First-principles data

DFT-PBEsol run on La₃Ag₃In [No. 2] (remark: doubtful: it relaxed to a cell whose proportions differ from the given one's by over 8%) finished: electronic DOS in a window of about ±0.4 eV centered on the Fermi energy = 1.091 states/eV per atom, G_Hill = 9.04 GPa, Hill-averaged Young's modulus = 25.75 GPa, ν (Hill average) = 0.425, longitudinal sound velocity v_l (polycrystalline) = 3.019 km s⁻¹, isotropic aggregate V_S = 1.091 km s⁻¹
DFT-PBEsol run on MoNiAs [P-62m], Pb substituting for As (3-fold site), 1 in 9 finished: electronic DOS in a window of about ±0.4 eV centered on the Fermi energy = 0.739 states/eV per atom
DFT-PBEsol run on RuSnPb₇ [No. 174] finished: electronic DOS in a window of about ±0.4 eV centered on the Fermi energy = 0.540 states/eV per atom, G_Hill = 13.29 GPa, Hill-averaged Young's modulus = 36.68 GPa, maximum zone-centre phonon frequency ω_max of the modelled cell = 141.2 cm^-1, ν (Hill average) = 0.380, longitudinal sound velocity v_l (polycrystalline) = 2.458 km s⁻¹
DFT-HSE06 run on Nb₁₄WRh [No. 65], neutral V_Nb center (site 2 of 6), 32-atom supercell finished: electronic DOS in a window of about ±0.4 eV centered on the Fermi energy = 0.868 states/eV per atom
v2-sregTM run on CrB-type YSi [Cmcm] finished: electronic DOS in a window of about ±0.4 eV centered on the Fermi energy = 0.527 states/eV per atom
r2SCAN+rVV10 run on Zr₂Ti₃NbN₆ [No. 25] finished: electronic DOS in a window of about ±0.4 eV centered on the Fermi energy = 0.411 states/eV per atom
DFT-r2SCAN run on Ta₄Pt [No. 2] finished: electronic DOS in a window of about ±0.4 eV centered on the Fermi energy = 0.721 states/eV per atom, G_Hill = 79.52 GPa, Hill-averaged Young's modulus = 213.5 GPa, ν (Hill average) = 0.343, longitudinal sound velocity v_l (polycrystalline) = 4.348 km s⁻¹, isotropic aggregate V_S = 2.128 km s⁻¹
WC run on Zr₂VFe₃ [No. 194] (remark: doubtful) finished: electronic DOS in a window of about ±0.4 eV centered on the Fermi energy = 1.105 states/eV per atom, electron spin polarization in an energy window around E_F = 0.65 %, maximum atom-resolved spin moment = 1.691 Bohr magnetons